First-principles data

cubic Si (100) on trigonal MgO2H2 (0001) by r2SCAN+rVV10 with HSE06 band edges => valence offset (film less substrate) 0.878 eV, conduction offset (film less substrate) -4.55 eV
IrPd2 (Cmcm, no. 63) by DFT-r2SCAN => volume 15 Å³ per atom
Pnma TiB(101) on P-3m1 AgScSe2(10-12) by r2SCAN+rVV10 => shortest distance across 2.54 Å, interface dipole -0.356 eV
P-3m1 Nd2O2S(0001) on P63/mmc InGaO3(0001) by r2SCAN+rVV10 => work of separation 1.18 J/m², shortest distance across 1.93 Å, interface dipole -0.881 eV
hexagonal CuAlO2 (11-20) covered by monoclinic ZrS3 (001) by r2SCAN+rVV10 => work of separation 0.483 J/m², shortest distance across 2.69 Å, interface dipole 0.00202 eV
cubic CdTe (110) on tetragonal Sr4As2O (001), fit 2 by r2SCAN+rVV10 with HSE06 band edges => valence offset (film less substrate) -0.149 eV, conduction offset (film less substrate) -0.606 eV
W (110) [Im-3m] covered by cubic Nb (110) by r2SCAN+rVV10 => work of separation 6.61 J/m², shortest distance across 2.82 Å, contact potential -0.172 eV
BiInO3/LaScO3 on Ba0.5Sr0.5Zr0.5Sn0.5O3(001) by a dielectric-dependent hybrid + spin-orbit coupling (remark: this method failed a lab check: barrier for electrons) => electron barrier from the first layer into the second 1.81 eV
Fm-3m Al(100) on P4/nmm Bi2OS2(001) by r2SCAN+rVV10 with HSE06 band edges (remark: this method failed a lab check: a barrier's change between two metals on one substrate) => hole barrier 1.66 eV
orthorhombic Sr3P4 (110) on orthorhombic Cu2ZnSiS4 (010), fit 2 by r2SCAN+rVV10 with HSE06 band edges => valence offset (film less substrate) 0.968 eV, conduction offset (film less substrate) -0.231 eV
P-6m2 WN(10-10) on R-3m CaCN2(01-12) by r2SCAN+rVV10 with HSE06 band edges (remark: this method failed a lab check: a barrier's change between two metals on one substrate) => electron barrier 3.21 eV, hole barrier 1.64 eV
Al0.25Ga0.75As/Al0.5Ga0.5As on GaAs(001) by HSE06 + spin-orbit coupling => electron barrier from the first layer into the second 0.189 eV, hole barrier from the first layer into the second 0.143 eV, calculated first layer's gap 1.62 eV, calculated second layer's gap 1.96 eV
I-4 ZnIn2Se4(100) on I4/mmm Ba2ZnN2(001) by r2SCAN+rVV10 with HSE06 band edges => valence offset (film less substrate) -1.65 eV, conduction offset (film less substrate) -1.01 eV
hexagonal TiB2 (0001) covered by hexagonal Ti2InN (0001) by r2SCAN+rVV10 => work of separation 8.67 J/m², shortest distance across 2.38 Å, contact potential -1.42 eV
Si1−xGex (x = 0.15625)/Si1−xGex (x = 0.5) heterojunction, pseudomorphic on Si0.5Ge0.5(001) by HSE06 + spin-orbit coupling => electron barrier from the first layer into the second 0.312 eV, hole barrier from the first layer into the second -0.192 eV, calculated first layer's gap 0.849 eV, calculated second layer's gap 0.968 eV
rhombohedral Ba3V2O8 (0001) covered by GaSe (0001) [P-6m2] by r2SCAN+rVV10 => work of separation 0.239 J/m², shortest distance across 3.50 Å, interface dipole 0.304 eV
orthorhombic MoO3 (100) covered by tetragonal BaS3 (100) by r2SCAN+rVV10 => work of separation 0.420 J/m², shortest distance across 2.63 Å, interface dipole -1.33 eV
cubic TmAu (110) covered by cubic YAg (110), fit 2 by r2SCAN+rVV10 => work of separation 2.25 J/m², shortest distance across 2.94 Å, contact potential -0.148 eV
orthorhombic ZrO2 (210) covered by tetragonal TiAl (101) by r2SCAN+rVV10 => shortest distance across 2.06 Å, interface dipole 1.19 eV
WS2 on In2Se3-up by HSE06 with r2SCAN's spin-orbit shift => calculated lower sheet's gap 1.50 eV, calculated upper sheet's gap 2.04 eV
LuNiAl (P-62m, no. 189) by DFT-r2SCAN => density 8.49 g/cm³, energy above competing phases 11 meV/atom, cohesive energy 4.82 eV/atom, states at Fermi level 0.66 per eV per atom
ZnxMg1−xSe (x = 0.75)/Ge heterojunction, pseudomorphic on Ge(110) by HSE06 + spin-orbit coupling (remark: this method failed a lab check: barrier for electrons) => electron barrier from the first layer into the second -0.119 eV
tetragonal FePt (101) on a cubic CaTe (100) substrate by r2SCAN+rVV10 with HSE06 band edges (remark: this method failed a lab check: a barrier's change between two metals on one substrate) => electron barrier 0.875 eV, hole barrier 1.15 eV
β-In0.25Ga1.75O3/β-Ga2O3 on β-Al0.25Ga1.75O3(−201) by a dielectric-dependent hybrid + spin-orbit coupling => electron barrier from the first layer into the second 0.0493 eV, calculated first layer's gap 4.90 eV, calculated second layer's gap 5.12 eV